Computed values

| formula | space group | method | result |
|---|---|---|---|
| cubic InGe14Sb | F-43m | DFT (r2SCAN) | density 5.32 g/cm^3; E_coh per atom 3.64 eV/atom; DOS(EF) 0.048 per eV per atom |
| Y4O5 | I212121 | r2SCAN+rVV10 | heat of formation -3.58 eV/atom |
| NaFe4In2SbO12 | Pmna | r2SCAN+U | density 5.60 g/cm^3; ΔE vs. competing phases 36 meV/atom |
| tetragonal AlPO2S2 | P42/m | hybrid DFT (HSE06) | calculated Eg (direct) 4.49 eV |